{"formula": "CuAu-ordered Ga2AsP", "sg": "P-4m2", "case": "(112) surface", "xc": "the study of adsorption in HSE06+D4 (starting from r2SCAN's structures)", "adsorption energy of O by HSE06+D4 [eV]": 0.76, "adsorption energy of S by HSE06+D4 [eV]": -0.01, "adsorption energy of O less that of S by HSE06+D4 [eV]": 0.766}
{"formula": "beta-NaFeO2-type MgSiN2 (100)", "xc": "the study of adsorption in HSE06+D4 (starting from r2SCAN's structures)", "adsorption energy of O by HSE06+D4 [eV]": 1.40, "adsorption energy of S by HSE06+D4 [eV]": -0.67, "adsorption energy of O less that of S by HSE06+D4 [eV]": 2.073}
{"formula": "Nb2Si (112)", "sg": "I4/mcm", "xc": "the study of adsorption in HSE06+D4 (starting from r2SCAN's structures)", "adsorption energy of O by HSE06+D4 [eV]": -2.32}
{"formula": "Mg2HgTe3 (010)", "sg": "Cc", "xc": "the study of adsorption in HSE06+D4 (starting from r2SCAN+rVV10's structures)", "adsorption energy of O by HSE06+D4 [eV]": 0.89, "adsorption energy of S by HSE06+D4 [eV]": 0.15, "adsorption energy of O less that of S by HSE06+D4 [eV]": 0.742}
{"formula": "BaAg2SiS4", "sg": "I222", "case": "(010) surface", "xc": "the study of adsorption in HSE06+D4 (starting from r2SCAN+rVV10's structures)", "adsorption energy of O by HSE06+D4 [eV]": 1.32, "adsorption energy of S by HSE06+D4 [eV]": 0.45, "adsorption energy of O less that of S by HSE06+D4 [eV]": 0.865}
{"formula": "CdAl4Sb4S", "sg": "R3m", "case": "(11-20) surface", "xc": "the study of adsorption in HSE06+D4 (starting from r2SCAN+rVV10's structures)", "adsorption energy of O by HSE06+D4 [eV]": -0.06, "adsorption energy of S by HSE06+D4 [eV]": -0.55, "adsorption energy of O less that of S by HSE06+D4 [eV]": 0.483}
{"formula": "Cu3SbTe4 (112)", "sg": "I-42m", "xc": "the study of adsorption in HSE06+D4 (starting from r2SCAN+rVV10's structures)", "remark": "on one of two sides that nearly tie", "adsorption energy of O by HSE06+D4 [eV]": 2.18, "adsorption energy of S by HSE06+D4 [eV]": 0.72, "adsorption energy of O less that of S by HSE06+D4 [eV]": 1.467}
{"formula": "Ba3AlSb3 (001)", "sg": "Cmce", "xc": "the study of adsorption in HSE06+D4 (starting from r2SCAN+rVV10's structures)", "adsorption energy of O by HSE06+D4 [eV]": 0.07, "adsorption energy of S by HSE06+D4 [eV]": -1.18, "adsorption energy of O less that of S by HSE06+D4 [eV]": 1.251}
{"formula": "chalcopyrite BeSiAs2 (110)", "sg": "I-42d", "xc": "the study of adsorption in HSE06+D4 (starting from r2SCAN's structures)", "adsorption energy of O by HSE06+D4 [eV]": -0.04, "adsorption energy of S by HSE06+D4 [eV]": -0.38, "adsorption energy of O less that of S by HSE06+D4 [eV]": 0.341}
{"formula": "CuZn3InS5", "sg": "C2221", "case": "(101) surface", "xc": "the study of adsorption in HSE06+D4 (starting from r2SCAN's structures)", "adsorption energy of O by HSE06+D4 [eV]": 2.42, "adsorption energy of S by HSE06+D4 [eV]": 0.68, "adsorption energy of O less that of S by HSE06+D4 [eV]": 1.745}
{"formula": "Ti4TaN4 (001)", "sg": "I4/m", "xc": "the study of adsorption in HSE06+D4 (starting from r2SCAN's structures)", "adsorption energy of O by HSE06+D4 [eV]": -2.09}
{"formula": "SrCaGe (001)", "sg": "Pnma", "xc": "the study of adsorption in HSE06+D4 (starting from r2SCAN+rVV10's structures)", "remark": "at this coverage", "adsorption energy of O by HSE06+D4 [eV]": -1.28, "adsorption energy of O less that of S by HSE06+D4 [eV]": 1.273}